Relaxed structures from a DFT study of Al on Si's site near the interface of SiO2 on Si0.75Ge0.25(001) strained to Si

They can include metastable forms and reference structures, such as a clean host or a free molecule. Learned potentials proposed many of the starting structures, and made any amorphous part.

A periodic cell (AlGe40H12O138Si225, charge -1), relaxed in HSE06:
416
Lattice="10.8886 10.8886 0 -10.8886 10.8886 0 0.5327 0.1803 30.2467" pbc="T T T"
O -8.063 8.194 0.178
O 2.827 8.195 0.175
O -2.554 2.709 0.279
O -2.554 13.598 0.275
Si 1.67 7.1 0.612
Si -6.943 9.316 0.646
Si 3.948 9.316 0.645
Si -6.477 15.014 0.639
Si 4.417 15.014 0.635
Si 1.668 17.987 0.61
Si 1.283 1.275 0.725
Si 1.29 12.158 0.713
Si -3.423 7.376 0.786
Si -1.731 9.109 0.758
Si -3.631 12.453 0.774
Si 7.257 12.451 0.773
Si -3.424 18.261 0.784
Si -1.734 19.993 0.758
Si -1.442 3.781 0.86
Si -1.439 14.667 0.856
Si 2.832 5.423 1.863
Si 2.832 16.31 1.858
Si -2.564 5.521 1.994
Si -5.297 8.202 1.957
Si 0.102 8.202 1.977
Si 5.593 8.201 1.956
Si -8.064 10.918 1.983
Si 2.827 10.918 1.981
Si -2.562 16.407 1.99
Si 0.101 19.088 1.977
Si -2.586 10.85 2.105
Si 8.303 10.848 2.103
Si -5.207 13.653 2.053
Si 5.682 13.653 2.053
Si 0.068 2.618 2.19
Si 0.066 13.495 2.181
Si 1.52 4.075 3.326
Si -6.676 6.779 3.268
Si 4.215 6.781 3.269
Si -6.674 12.292 3.323
Si 4.215 12.292 3.324
Si 1.519 14.956 3.318
Si -3.892 4.143 3.403
Si -1.181 6.807 3.384
Si -9.412 9.545 3.351
Si 1.478 9.547 3.351
Si 6.866 9.55 3.412
Si -4.024 9.55 3.413
Si -3.89 15.031 3.4
Si -1.181 17.693 3.383
Si -1.264 12.172 3.52
Si 9.625 12.172 3.518
Si -8.012 8.169 4.665
Si -2.584 8.187 4.718
Si 2.879 8.17 4.664
Si -8.005 13.646 4.719
Si 2.882 13.645 4.717
Ge -5.345 16.337 4.746
Ge 5.54 16.337 4.748
Si -2.583 19.073 4.717
Si -2.573 2.753 4.782
Ge 0.154 5.412 4.761
Ge 0.133 10.822 4.84
Ge -5.373 10.915 4.784
Ge 5.517 10.913 4.784
Si -2.573 13.643 4.781
Ge 0.154 16.296 4.757
Ge 0.131 21.709 4.84
Ge -3.938 6.837 6.149
Ge 1.546 6.83 6.136
Si -6.724 9.503 6.135
Si 4.166 9.503 6.136
Ge 1.542 17.715 6.135
Si -1.216 4.058 6.172
Si -1.269 9.479 6.189
Ge -9.364 12.28 6.154
Ge -3.953 12.296 6.177
Ge 1.524 12.28 6.155
Ge 6.936 12.294 6.178
Si -1.216 14.947 6.172
Si -6.686 14.967 6.154
Si 4.198 14.967 6.155
Ge -3.937 17.725 6.15
Si -1.269 20.365 6.189
Si -2.573 5.423 7.518
Si 2.883 5.441 7.542
Si -5.342 8.197 7.527
Si 0.123 8.155 7.528
Si 5.549 8.196 7.528
Si -8.034 10.868 7.532
Si -2.588 10.884 7.544
Si 2.856 10.868 7.531
Si 8.301 10.88 7.546
Si -5.334 13.649 7.549
Si 5.553 13.646 7.547
Si -2.572 16.313 7.52
Si 2.878 16.329 7.545
Si 0.12 19.04 7.531
Si 0.13 2.726 7.557
Si 0.129 13.616 7.558
Si 1.525 4.064 8.886
Si -1.229 6.79 8.87
Si 4.212 6.831 8.906
Si -3.964 9.534 8.888
Si 1.488 9.509 8.881
Si 6.926 9.529 8.892
Si -6.698 12.271 8.863
Si -1.25 12.262 8.912
Si 4.191 12.268 8.865
Si 9.642 12.257 8.91
Si -3.928 14.968 8.895
Si 1.52 14.955 8.892
Si 6.96 14.965 8.89
Si -1.233 17.679 8.879
Si 4.207 17.721 8.905
Si 1.486 20.396 8.88
Si -2.584 8.16 10.208
Si -2.589 19.044 10.222
Ge 0.129 5.406 10.26
Si 2.854 8.194 10.274
Ge -5.355 10.914 10.263
Ge 0.115 10.861 10.282
Ge 5.535 10.911 10.265
Si -8.001 13.622 10.267
Si -2.586 13.634 10.296
Si 2.886 13.621 10.266
Si 8.301 13.628 10.289
Ge -5.302 16.33 10.285
Ge 0.124 16.296 10.271
Ge 5.583 16.326 10.276
Si 2.85 19.083 10.276
Ge 0.113 21.744 10.285
Si -1.283 9.472 11.63
Si 9.605 9.469 11.639
Si -1.222 4.061 11.681
Ge -3.901 6.829 11.678
Ge 1.52 6.788 11.677
Si -6.722 9.569 11.667
Si 4.171 9.563 11.669
Ge -9.35 12.252 11.67
Ge -3.996 12.305 11.708
Ge 1.533 12.257 11.673
Ge 6.899 12.298 11.708
Si -6.661 14.953 11.679
Si -1.231 14.957 11.699
Si 4.226 14.953 11.675
Ge -3.905 17.715 11.703
Ge 1.516 17.681 11.685
Si 0.146 2.709 13.03
Si 0.051 8.109 13.003
Si -5.327 8.233 12.97
Si 5.555 8.236 12.995
Si -2.652 10.817 12.977
Si 8.234 10.81 12.987
Si 0.153 13.611 13.04
Si 0.047 18.997 13.018
Si -2.54 5.427 13.068
Si 2.922 5.42 13.063
Si -8.03 10.895 13.126
Si 2.862 10.895 13.117
Si -2.543 16.319 13.104
Si 2.923 16.307 13.061
Si -5.355 13.675 13.164
Si 5.534 13.672 13.153
Si -1.278 12.181 14.237
Si 9.624 12.163 14.242
Si 1.428 9.434 14.308
Si 4.282 17.772 14.342
Si 1.425 20.326 14.319
Si 1.554 4.04 14.384
Si 4.271 6.877 14.363
Si -4.008 9.521 14.403
Si 6.891 9.511 14.427
Si 1.552 14.947 14.403
Si -1.243 6.796 14.479
Si -6.713 12.302 14.547
Si 4.176 12.298 14.538
Si -3.914 15.025 14.5
Si 6.994 15.022 14.467
Si -1.241 17.693 14.51
Si 10.893 10.744 15.607
Si 0.011 10.759 15.573
Si 2.814 8.156 15.69
Si -2.511 13.536 15.688
Si 8.381 13.538 15.665
Si 2.821 19.028 15.67
Ge 0.205 5.4 15.787
Ge -5.091 5.744 15.807
Ge 5.779 5.756 15.85
Si -2.627 8.211 15.785
Si 8.276 8.224 15.826
Ge 0.227 16.319 15.823
Si 3.007 2.963 15.931
Ge -5.31 10.903 15.882
Ge 5.577 10.914 15.88
Si 3.022 13.848 15.921
O 1.067 0.893 16.307
O 1.067 11.774 16.301
Si -0.812 3.61 16.956
Si -0.811 14.518 16.955
Si 4.24 15.471 17.032
Si 4.197 4.598 17.058
Si 1.81 6.571 17.095
Si -6.93 9.596 17.07
Si 3.974 9.603 17.086
Si -1.481 9.757 17.062
Si 9.419 9.762 17.14
Si -3.601 12.047 17.126
Si 7.287 12.071 17.115
Si 1.858 17.476 17.139
O 2.311 2.634 17.433
Si 0.808 12.911 17.428
O 2.321 13.513 17.421
Si 0.809 2.004 17.456
Ge -3.951 7.181 17.495
Ge 6.968 7.157 17.529
O 3.016 5.6 17.622
O -2.525 10.904 17.617
O 8.357 10.945 17.593
O 3.078 16.474 17.581
H -7.861 10.532 17.752
H 3.033 10.528 17.773
H -1.267 4.012 18.297
O -5.904 14.839 18.322
H -1.271 14.861 18.31
O 5.043 14.868 18.31
O 1.094 7.218 18.404
O -0.899 8.965 18.375
O -4.126 12.878 18.424
O 6.81 12.92 18.424
O 1.244 18.139 18.429
O -0.932 19.924 18.446
Si -5.554 8.571 18.607
Si 5.354 8.559 18.613
O 0.336 1.241 18.796
O 0.317 12.142 18.765
O -3.333 4.485 19.148
Si -0.256 7.688 19.142
Si -4.61 14.271 19.094
Si 6.329 14.306 19.092
O -3.384 15.32 19.147
O -1.296 6.435 19.191
O -1.306 17.175 19.217
Al -0.212 18.551 19.26
Si -2.871 6.033 19.383
O -4.973 9.874 19.441
O 5.916 9.87 19.448
Si -2.847 16.851 19.396
O -6.093 7.54 19.769
O 4.753 7.551 19.77
Si 0.041 12.174 20.349
Si 0.026 1.269 20.38
O 0.159 8.182 20.623
O -5.104 13.977 20.588
O 5.84 14.026 20.59
O -1.545 12.123 20.727
O 9.321 12.097 20.721
O 0.621 2.673 20.897
Si -5.25 10.428 20.941
Si 5.642 10.43 20.945
O 0.686 13.534 20.892
O 0.238 19.071 20.85
O -3.123 6.321 20.975
O 0.7 10.819 20.96
O -6.277 11.667 21.026
O 4.659 11.708 21.013
O -3.203 17.18 20.966
O -10.176 10.862 21.06
O 3.211 2.963 21.268
O 3.264 13.895 21.253
Si -6.292 7.684 21.373
Si 4.563 7.701 21.374
O -3.849 10.949 21.528
Si -6.219 13.223 21.466
Si 4.72 13.262 21.458
O 1.589 5.007 21.631
Si 0.037 9.477 21.579
O 7.048 10.889 21.558
O 1.594 15.902 21.631
O 3.038 7.3 21.727
O 3.074 18.195 21.725
Si 0.084 20.386 21.707
Si 1.74 3.385 21.799
O -5.901 9.205 21.786
O 4.921 9.232 21.775
O -1.544 9.748 21.818
Si -2.297 11.18 21.818
Si 1.787 14.287 21.791
Si 8.594 11.179 21.853
O 9.384 9.788 21.964
O -5.338 6.686 22.206
O 5.508 6.718 22.228
Si -3.846 6.121 22.415
Si -3.896 17.003 22.409
Si 2.313 17.03 22.538
Si 2.326 6.11 22.552
O -3.885 4.571 22.899
O -3.955 15.447 22.877
O 0.758 9.195 22.987
O -5.708 13.408 22.993
O 5.223 13.445 22.988
O 0.789 20.211 23.163
O 1.456 2.888 23.305
O -2.163 11.851 23.274
O 8.665 11.953 23.266
O 1.515 13.761 23.291
O 3.456 5.279 23.358
O 3.439 16.197 23.357
O -3.141 6.977 23.598
O 1.332 17.668 23.637
O -3.187 17.836 23.607
O 1.334 6.736 23.655
Si -4.722 14.383 23.827
Si 6.192 14.416 23.846
H 1.918 3.289 24.044
H 1.947 14.186 24.035
Si 0.667 8.11 24.171
Si 0.651 19.01 24.218
O -0.854 7.792 24.526
O -0.884 18.657 24.487
Si -2.807 12.109 24.721
Si 8.06 12.136 24.736
O -3.706 13.449 24.665
O 7.159 13.481 24.738
Si 3.901 5.13 24.889
Si -2.289 7.243 24.945
O -5.593 15.221 24.905
O 5.305 15.282 24.887
Si 3.892 16.047 24.882
Si -2.311 18.121 24.93
O -3.699 10.815 25.161
O 7.181 10.824 25.158
O 1.392 8.687 25.475
O 2.723 15.132 25.548
O 2.713 4.241 25.552
O 4.057 6.576 25.572
O 4.032 17.487 25.585
O 1.316 19.444 25.613
O -1.576 12.359 25.737
O 9.304 12.356 25.747
O -2.14 5.843 25.759
O -2.155 16.729 25.763
O -2.938 8.381 25.907
O 7.938 8.38 25.893
O -5.448 8.84 25.965
O 5.43 8.845 25.966
H -8.103 10.58 26.051
H 2.855 10.639 26.134
Si -4.007 9.571 26.159
Si 6.877 9.574 26.151
O 0.755 2.693 26.405
O 0.758 13.589 26.399
Si -6.346 7.68 26.671
Si 4.541 7.671 26.659
Si -8.758 9.433 26.689
Si 2.153 9.465 26.664
Si 2.029 14.476 26.846
Si -0.742 2.246 26.871
Si 2.026 3.579 26.852
Si -0.738 13.14 26.866
O -1.524 3.63 27.223
Si -1.906 5.208 27.228
O -1.528 14.517 27.22
Si -1.914 16.097 27.229
O -7.624 8.434 27.318
O 3.238 8.407 27.282
O -7.762 13.531 27.565
O 3.127 13.539 27.564
O -3.973 10.203 27.658
O 6.915 10.202 27.653
O 5.317 15.05 27.66
O -5.582 15.053 27.666
O 1.621 4.777 27.844
O -5.486 6.844 27.772
O 5.394 6.846 27.774
O 1.082 9.964 27.773
O 1.619 15.675 27.835
O 1.116 20.88 27.824
O -0.696 6.043 27.94
O -0.705 16.929 27.944
O -5.525 12.353 28.005
O 5.36 12.35 28
O -3.275 5.388 28.059
O -0.552 12.078 28.085
O 10.333 12.079 28.094
O -3.282 16.272 28.064
Si -6.321 13.733 28.259
Si 4.571 13.734 28.254
Si 6.033 16.35 28.334
Si -4.862 16.352 28.338
Si -4.734 11.138 28.736
Si 6.155 11.136 28.732
Si 0.582 5.542 28.806
Si 0.129 10.779 28.792
Si 11.011 10.786 28.814
Si 0.579 16.433 28.802
O -0.966 9.758 29.426
O 9.915 9.751 29.425
O 1.396 6.736 29.528
O 1.393 17.626 29.526
H -3.168 7.313 29.6
O -5.772 10.21 29.563
O 5.117 10.209 29.56
H -3.171 18.2 29.599
O -3.661 11.839 29.711
O 7.225 11.84 29.709
O -6.495 14.047 29.839
O 4.402 14.048 29.835
O 0.018 4.485 29.877
O 0.024 15.37 29.874
O -5.115 16.267 29.943
O 5.782 16.264 29.94
H 2.372 2.374 29.979
H 2.382 13.281 29.992
O -9.977 11.266 30.135
O 0.959 11.255 30.089
